Computed values

formula  space group  system  functional  result
Ta₃Ir₄Ga  Pmmm, no. 47  Mössbauer hyperfine parameters of 193Ir  r²SCAN  average Mössbauer isomer shift (IS) referenced to iridium metal 0.60 mm/s
Cs₂Bi₂PaTe₆  C2/m, no. 12  -  r2SCAN+rVV10  ⟨q_Bader⟩(Cs) 0.78 e; ⟨q_Bader⟩(Bi) 0.89 e; ⟨q_Bader⟩(Pa) 1.92 e; ⟨q_Bader⟩(Te) -0.88 e
NiPO₄ (nickel(III) phosphate)  Pnma, no. 62  -  r2SCAN+U  saturation magnetization 0.18 T; DOS spin polarization at EF 92 %
KLi₂NpBr₆  R3, no. 146  -  r2SCAN+U  average QTAIM atomic volume of K 21.8 Å3; average QTAIM atomic volume of Li 4.2 Å3; average QTAIM atomic volume of Np 23.0 Å3; average QTAIM atomic volume of Br 41.4 Å3
SrCaGe₂O₆  C2/c, no. 15  -  r²SCAN  shortest Ge–O bond length 1.70 angstrom; shortest Ca–O bond length 2.27 angstrom; shortest Sr–O bond length 2.40 angstrom
Sr₂MgAs₂  Cmc2₁, no. 36  -  r2SCAN+rVV10  CBM effective mass 0.38 mₑ
Cs₂CrP₃O₁₀  P2₁/c, no. 14  -  r2SCAN+U  shortest P–O bond length 1.47 angstrom; shortest Cr–O bond length 1.96 angstrom; shortest Cs–O bond length 2.99 angstrom
Th(SO₄)₂·9H₂O  P2₁/m, no. 11  -  r2SCAN + SOC  valence-band spin splitting 0.00 meV; α (VB spin splitting) 0.00 eV Å; magnitude of the conduction-band spin splitting 0.00 meV; linear spin-splitting coefficient of the conduction band 0.00 eV Å